According to MACE-MPA-0 (machine-learned potential), the (10-10) surface of Cu2SnZr (P63/mmc, no. 194) (7.4 Å film) has a γ_surf of 1.4 J m⁻².
According to HISS+SOC, the (110) surface of TiPt2Al (P4/mmm) (6.0 Å film) (remark: doubtful: it includes the strain energy of another functional's geometry) has a γ_surf of 1.9 J m⁻².
According to r2SCAN+D3(BJ)-ATM, the (11-20) surface of AsIn4N3 (P3m1, no. 156) (3.7 Å film) (remark: doubtful: it includes the strain energy of another functional's geometry) has a γ_surf of 0.8 J m⁻².
At the r²SCAN level, the (110) surface of CoY2Zn (P4/mmm, no. 123) (7.2 Å film) (remark: doubtful: it includes the strain energy of another functional's geometry) shows a γ_surf of 1.3 J m⁻².
At the SevenNet-0 (machine-learned potential) level, the (10-11) surface of Eu2O2S (P-3m1, no. 164) (8.9 Å film) shows a γ_surf of 1.0 J m⁻².
According to r²SCAN, the (110) surface of Sc3Y2 (I4/mmm, no. 139) (7.1 Å film) (remark: doubtful: it includes the strain energy of another functional's geometry) has a γ_surf of 1.1 J m⁻².
At the HSE06 level, the (010) surface of Rb2Se4Sn2Sr (C2/m, no. 12) (6.3 Å film) shows a γ_surf of 0.3 J m⁻².
At the r2SCAN+SOC level, the (110) surface of GaPdZr2 (P4/mmm, no. 123) (10.7 Å film) shows a γ_surf of 1.6 J m⁻².
According to r2SCAN+D3(BJ), the (010) surface of Ca6FO5 (C2/m, no. 12) (15.2 Å film) has a γ_surf of 1.4 J m⁻².
At the HSE06 level, the (110) surface of CoRhSnZn (F-43m, no. 216) (6.4 Å film) (remark: doubtful: it includes the strain energy of another functional's geometry) shows a γ_surf of 1.1 J m⁻².
According to PET-OMat-S (machine-learned potential), the (10-10) surface of Al4MgSr (P6/mmm, no. 191) (16.1 Å film) has a γ_surf of 0.9 J m⁻².
At the LDA level, the (100) surface of Ba3Ge2Mg (Ibam, no. 72) (11.5 Å film) (remark: doubtful: it includes the strain energy of another functional's geometry) shows a γ_surf of 0.7 J m⁻².
At the LDA level, the (11-20) surface of AgCrTe2 (R-3m, no. 166) (3.9 Å film) (remark: doubtful: it includes the strain energy of another functional's geometry) shows a γ_surf of 0.4 J m⁻².
According to GGA-PBEsol, the (11-20) surface of Pt2Al3 (P-3m1) (8.4 Å film) has a γ_surf of 1.6 J m⁻².
According to rVV10, the (010) surface of C2CoPu (Amm2, no. 38) (6.7 Å film) (remark: doubtful) has a γ_surf of 2.3 J m⁻².
At the LDA level, the (10-10) surface of NiRhF6 (R-3) (4.3 Å film) shows a γ_surf of 1.1 J m⁻².
At the GAM level, the (100) surface of CaNRhSi (P4/nmm, no. 129) (5.8 Å film) (remark: doubtful: it includes the strain energy of another functional's geometry) shows a γ_surf of 1.3 J m⁻².
At the r²SCAN level, the (11-20) surface of MgPb4S2Se3 (R3m, no. 160) (8.3 Å film) (remark: doubtful: the cells may differ in a second way, such as a distortion that only some of them made, so their differences needn't come from the stated change) shows a γ_surf of 0.3 J m⁻².
According to HSEsol, the (010) surface of Cu2HgSeSiTe3 (Cm, no. 8) (8.5 Å film) (remark: doubtful: it includes the strain energy of another functional's geometry) has a γ_surf of 0.5 J m⁻².
At the r²SCAN level, the (100) surface of La3Mn2N5 (Immm, no. 71) (7.2 Å film) (remark: not the ground state; doubtful) shows a γ_surf of 1.3 J m⁻².
At the MEAM (force field) level, the (110) surface of Ag2Cu7 (I4/mmm, no. 139) (7.7 Å film) shows a γ_surf of 1.2 J m⁻².
According to r²SCAN, the (100) surface of Pd3Pt4Ru (I4/mmm, no. 139) (3.9 Å film) has a γ_surf of 2.1 J m⁻².
According to GGA-PBEsol, the (001) surface of SbVZr (I4/mmm, no. 139) (14.3 Å film) has a γ_surf of 1.2 J m⁻².
At the GGA-PBEsol level, the (101) surface of Pt2Rh (I41/amd, no. 141) (7.6 Å film) shows a γ_surf of 2.5 J m⁻².